Task: estimate the LDA result for RbVOI4 in C2/m.
Answer: magnetic moment 0.1 μB/atom

Q: What does r2SCAN give for the (010) surface plane of Nb2VSe4 in C2/m (5.2-Å-thick slab) (remark: not the ground state; doubtful)?
A: The magnetic moment is 0.1 μB/atom.

Q: What does PBEsol give for Mn6Fe3CoNi2 in Cm?
A: The magnetic moment is 0.0 μB/atom.

Task: estimate the r2SCAN result for NdZnAsO in P4/nmm (remark: doubtful: the cells may be in different spin or electronic states, so their differences needn't come from the stated change).
Answer: magnetic moment 0.8 μB/atom